Simulation summary

RPBE ΔSCF on r²SCAN+rVV10 geometries run on bare Cu(111), F atom (bonded to C; one of 2 alike) of intact adsorbed CF2, coverage 1.14 per nm² (remark: its lab check passed, but had no case like this) finished: EB(F 1s) (EF = 0, calibrated to one experimental line) = 685.90 eV
hybrid DFT (HSE06) run on nitrogen vacancy near the interface of (0001)-oriented GaN with Al₂SiO₅, 6.1 Å into GaN from interface 2, N-polarity (0001̄) face of GaN touching Al₂SiO₅, 4 bonds to Ga (remark: one site in one model) finished: total spin magnetization in charge state +1 = 0.00 μ_B, minimum Ga–Ga distance across the vacancy (q = +1) = 3.03 Å
hybrid DFT (HSE06) run on interstitial H in the near-interface region of the HfO₂/Ga-terminated GaAs(001) system, 2.5 Å into the GaAs from interface 2, the lower cation-terminated (001) face of GaAs against HfO2, bonded to 1 As at charge +1, bonded to 1 Ga at charge -1, Fermi level at the VBM of GaAs, against H2 molecules (remark: one site in one model; not checked against measurements) finished: defect formation energy in charge state +1 = 0.59 eV, defect formation energy in charge state 0 = 1.79 eV, defect formation energy in charge state -1 = 2.04 eV
ωB97M-V//ωB97X-D3(BJ) run on WO(OH)₃Cl + H₂O → WO(OH)₄ + HCl (gas-phase protonolysis) finished: Eckart-barrier tunneling enhancement factor at the highest saddle point at 100 °C = 1, Eckart-barrier tunneling enhancement factor at the highest saddle point at 200 °C = 1, Eckart-barrier tunneling enhancement factor at the highest saddle point at 300 °C = 1, Eckart-barrier tunneling enhancement factor at the highest saddle point at 400 °C = 1
binary-encounter-Bethe (BEB) theory on G0W0 levels//ωB97X-D3(BJ) run on gaseous CHF2O, name: difluoromethoxy radical (remark: this method missed its lab check) finished: maximum total EI cross section = 5.67 Å²
DD-PBE0 on HSE06 geometries run on w-AlN, substitutional Hf on the Al site next to substitutional Ti on the Al site, charge 0, spin 1, about C1 symmetry, nucleus: Al with 4 N at 1.85 to 1.90 Å, 3.15 Å from the atom with the most spin (remark: the isotropic part lacks core polarization) finished: ²⁷Al isotropic hyperfine coupling constant = 20.1 MHz, b(²⁷Al) = (A∥ − A_iso)/2 = 1.18 MHz
HSE06 on r²SCAN geometries run on amorphous In-Ga-Zn oxide (In:Ga:Zn = 1:1:2), O atom (bonded to 1 In, 1 Ga and 1 Zn at 1.82 to 2.26 Å), defect-free, quenched sample 7 (remark: such values missed their lab check; a learned potential made the glass) finished: C_Q(¹⁷O) = 5.71 MHz
r²SCAN molecular dynamics run on reconstructed clean monoclinic HfO₂(001) in which each replaced O then gave way to 2 Cl, at 2.8 per nm², recoil ejection of HfCl2 from the surface, Hf at z_top − 2.27 Å (z_top = highest atom), HfCl₂ kicked as one unit along the outward normal with its shared ligands, bonded to the surface via 3 Hf-O and 2 Cl-Hf, A = 1.06 nm², T = 0 K, 11.56 eV recoil, single trajectory (remark: may be off, as the trajectory didn't conserve energy well) finished: change in potential energy ΔU at t = 245.04 fs = 8.12 eV, change in potential energy ΔU at t = 317.03 fs = 8.13 eV
DFT (r2SCAN) run on a-In–Ga–Zn–O with cation ratio In:Ga:Zn = 1:4:1, O atom (bonded to 2 Ga and 2 Zn; 3.16 Å from the defect) at an O vacancy holding one H (charge -1; as H on metal; the missing O was bonded to 2 Ga and 1 Zn; nearest metals Zn at 1.6 Å, Ga at 1.7 Å, Ga at 1.9 Å, Ga at 3.2 Å and Ga at 3.2 Å) (remark: such values missed their lab check; a learned potential made the glass; metals trap two of the electrons, and in HSE06 such forms are almost never as stable as charge +1) finished: C_Q(¹⁷O) = -2.94 MHz, η (EFG) = 0.51
r²SCAN on r²SCAN+rVV10 geometries run on hydroxylated hexagonal La2O3(0001), with 10.0 OH per nm², N atom (in C4H12N2Ti; bonded to 2 C and Ti; accepting an H bond from O; one of 2 alike) of the adsorbed product of the step O-H* + O-Ti(NMe2)3* → (O)2Ti(NMe2)2* + HNMe2 (earlier: Ti(NMe2)4 binds at O-H and loses NMe2 as HNMe2), coverage 0.83 per nm² (remark: one of several forms of this termination; the surface is metastable, as it has a lower form; the product may have lower forms; a little less sure, as it converged slowly) finished: final-state partial charge on N from Bader analysis, including the charge of the core hole = -1.21 e, Bader electrons gained by the adsorbate upon core-hole creation (overestimates the charge transfer) = 0.23
hybrid DFT (HSE06) run on α-Al₂O₃, substitutional Au on the Al site, charge 0, spin 1, about C3 symmetry, nucleus: Au with 6 O at 2.06 to 2.16 Å, part of the defect and with the most spin (remark: transition-metal guests' couplings missed their lab check; the orbital term is left out, and may be large) finished: smallest-magnitude principal value of the ¹⁹⁷Au hyperfine tensor = -147 MHz, ¹⁹⁷Au principal hyperfine coupling constant of intermediate magnitude = -147 MHz, largest-magnitude principal value of the ¹⁹⁷Au hyperfine tensor = -152 MHz, core-polarization term of ¹⁹⁷Au A_iso = -88.8 MHz
DFT (r2SCAN) run on HfZrO4 (Pc), Si on Hf's site next to Ta on Hf's site, an ordered alloy, in its lowest form at each charge (remark: its two charges lie on unlike sites or axes; not checked against measurements) finished: (1+/1−) transition level above the valence band = 4.02 eV, ∂(ε(+1/-1) − E_VBM)/∂P = 13 meV/GPa, pressure coefficient of EC − ε(+1/-1) = 0 meV/GPa
DFT (PBEsol) run on α-cristobalite SiO2(101) with 4.9 single silanols per nm², band of the Si-O stretch of OH bonded to Si (mixed with the motion of the slab's own bonds; one mode per cell) at the reacting site after the step O-MoCl3(OH)* + H2O → O-MoCl2(OH)2* + HCl (earlier: MoCl5 binds at O-H and loses Cl as HCl, then H2O replaces the grafted group's Cl with OH, releasing HCl), 1.6 nm² cell (remark: the product may have lower forms) finished: average length of the bonds undergoing the stretching vibration = 1.629 Å
PBEsol ΔSCF on r²SCAN+rVV10 geometries run on amorphous Si3N4 with 4.3 NH2 and 4.3 NH per nm², F atom (bonded to Cl; accepting an H bond from N; one of 3 alike) of intact adsorbed ClF3, coverage 0.86 per nm² (remark: not checked against measurements; one small patch, and a learned potential made the glass; the surface is metastable, as it has a lower form; at best metastable, as a reacted form is lower; less sure, as electrons probably drifted into a level that the hole pulls down) finished: F 1s BE shift from the 3-atom average of F bonded to Cl in gas-phase ClF₃ = -4.85 eV
r²SCAN+rVV10 run on germanium (111) surface, fully chlorine-terminated with one Cl per top Ge atom, after adsorbing 3.2 Cl per nm², removal of one surface atom as GeCl4(g), 1.25 nm² slab cell (remark: not checked against measurements; a rebuilt layer, which a real surface needn't reach; an upper bound) finished: energy of removal at the most favourable site found, using surface ligands where any are needed = 1.20 eV
PBE0-D3(BJ)/SMD//B3LYP-D4 run on aqueous oxidation of the Si-Si bond of Si(OH)-Si at a corner of a ten-atom cage cut from silicon and capped with H, as on a (111) face (a cluster model of silicon) by H2O2 with F⁻, stepwise oxidation mechanism, with 3 additional explicit waters, etchant as a preformed complex at 1 M (remark: this method missed its lab check; in ωB97M-V/SMD it lies below a neighboring minimum, so is no barrier from that side) finished: ΔG_TS1 referenced to the separate reactants (Si–O bond making and H transfer, T = 25 °C) = 60.1 kJ/mol
DD-PBE0 on HSE06 geometries run on cubic Y₂O₃ (Ia3̄), substitutional Mn on the Y site, charge +1, spin 3/2, on the Y site with 6 O at a mean 2.28 Å, about S6 symmetry, nucleus: Y with 6 O at 2.24 to 2.37 Å, 3.44 Å from the atom with the most spin, mean of 6 alike (remark: hardly checked against measurements for such a metal; the isotropic part lacks core polarization) finished: ⁸⁹Y Fermi contact coupling a_iso = -1.98 MHz, ⁸⁹Y uniaxial hyperfine constant (A∥ − a_iso)/2 = -0.24 MHz
DFT (r2SCAN) run on Pt (Fm-3m), Br trapped at a vacancy, Br next to 12 Pt (remark: run without spin, though r2SCAN would give the crystal moments) finished: Bader charge on Br = 0.05 e, Br Bader volume = 15.1 Å3
PBEsol on rescaled r²SCAN geometries run on Au (Fm3̄m), interstitial C atom, minimum-energy position, CN = 4 (C–Au), via dissociation of CH₄ into dissolved C and free H₂ (remark: the same calculation in r2SCAN missed its lab check on heats of solution) finished: dissolution energy neglecting zero-point vibrations = 5.41 eV, E_sol incl. r2SCAN ZPE = 4.86 eV
DFT (r2SCAN) run on amorphous In-Zn oxide (In:Zn = 2:1), Zn atom (bonded to 5 O; to 4 O without the defect; 2.62 Å from the defect) at interstitial H (charge -1; as a hydroxyl; nearest metals Zn at 2.5 Å, Zn at 2.6 Å, In at 2.7 Å, In at 2.8 Å and In at 2.9 Å) (remark: such values missed their lab check; a learned potential made the glass; metals trap two of the electrons, and in HSE06 such forms are almost never as stable as charge +1; includes a lasting rearrangement of the glass) finished: nuclear quadrupole coupling constant C_Q of ⁶⁷Zn = -33.0 MHz, η (EFG) = 0.84
r²SCAN+rVV10 run on Pt single adatom on one-layer WSe₂, 3% biaxial stretch finished: shortest adatom–Se bond length at the global-minimum site = 2.41 Å, zad − z_top(clean) at the lowest-energy site = 1.17 Å, q_Bader at the most stable adsorption site = -0.17 e, absolute Hirshfeld spin moment of the adatom at its most stable site = 0.00 μ_B
RPBE run on transport of a substitutional Zn atom with an accompanying vacancy on the Ni sublattice along the Σ3 (112)[11̄0] symmetric tilt grain boundary of CsCl-prototype NiAl (remark: not checked against measurements) finished: defect segregation energy with respect to bulk NiAl (negative = bound) = -0.47 eV
binary-encounter-Bethe (BEB) theory on G0W0 levels//ωB97X-D3(BJ) run on gaseous Y(SH), name: (sulfanyl)yttrium (remark: not checked against measurements) finished: total ionization cross section at an incident electron energy of 8 eV = 1.23 Å², total ionization cross section at an incident electron energy of 10 eV = 2.55 Å², total ionization cross section at an incident electron energy of 12 eV = 4.13 Å², total ionization cross section at an incident electron energy of 15 eV = 6.15 Å², total ionization cross section at an incident electron energy of 20 eV = 8.45 Å², total ionization cross section at an incident electron energy of 30 eV = 10.6 Å²
r²SCAN-D4//ωB97X-D3(BJ) run on the reactant complex of the gas-phase abstraction Al(CH3CH(CH3)O)(CH3)2 + H → Al(CH3CH(CH3)O)(CH2)(CH3) + H2, doublet (remark: not checked against measurements) finished: 298 K enthalpy referenced to the isolated reactants = -50.0 kJ/mol